Computed values

When tetragonal Y2Ni4AlSi3 in P-4m2, #115 is calculated with r²SCAN, the calculated density is 5.81 g/cm3, the E_compound − E_competing phases is -11 meV atom⁻¹, the E_coh per atom is 5.27 eV per atom and the N(EF) is 0.54 per eV per atom. In experiments on Zn2SiO4 (R-3), the density is 4.17 g/cm³ (willemite, X-ray density from cell). We ran r²SCAN on willemite (Zn2SiO4) and found that its calculated density is 4.26 g/cm3, its E_compound − E_competing phases is -33 meV atom⁻¹ and its E_coh per atom is 4.97 eV per atom. We ran r²SCAN on tetragonal Al2(CN2)C in P-4m2, #115 and found that its calculated density is 2.40 g/cm3, its E_compound − E_competing phases is 709 meV atom⁻¹ and its E_coh per atom is 5.71 eV per atom. When NiRhSn4 in I422 is calculated with r²SCAN, the calculated density is 9.18 g/cm3, the E_compound − E_competing phases is 80 meV atom⁻¹, the E_coh per atom is 4.05 eV per atom and the N(EF) is 0.33 per eV per atom. We ran r²SCAN on CuGa3As2Se2 in P-4m2 and found that its calculated density is 5.40 g/cm3, its E_compound − E_competing phases is 9 meV atom⁻¹ and its E_coh per atom is 3.41 eV per atom. When CsCl-type MgPd is calculated with r²SCAN, the calculated density is 6.91 g/cm3, the E_compound − E_competing phases is -78 meV atom⁻¹, the E_coh per atom is 3.62 eV per atom and the N(EF) is 0.40 per eV per atom. We ran r²SCAN on rhombohedral YInSe2 in R-3m, #166 and found that its calculated density is 5.25 g/cm3, its E_compound − E_competing phases is 36 meV atom⁻¹ and its E_coh per atom is 4.41 eV per atom. Experimentally, La3Si2 (P4/mbm) has a density of 5.633 g/cm³ (X-ray). We ran r²SCAN+rVV10 on tetragonal La3Si2 in P4/mbm, #127 and found that its calculated density is 5.63 g/cm3, its E_compound − E_competing phases is 10 meV atom⁻¹, its E_coh per atom is 5.18 eV per atom and its N(EF) is 0.79 per eV per atom.